Simulation summary

| formula | system | theory | remark | C11 [GPa] | C22 [GPa] | C33 [GPa] | C23 [GPa] | C13 [GPa] | C12 [GPa] |
|---|---|---|---|---|---|---|---|---|---|
| polar orthorhombic (Pca21) Hf0.5Zr0.5O2 with Er on 6.25% of the cation sites and compensating vacancies on 1.56% of the O sites | (001) film at 0% biaxial strain, one quasi-random Hf15Zr15Er2O63 cell, single domain, axis 1 the long one and 3 along the polarization as counted from fluorite | GGA-PBEsol | not checked against measurements | 361 | 372 | 368 | 126 | 117 | 147 |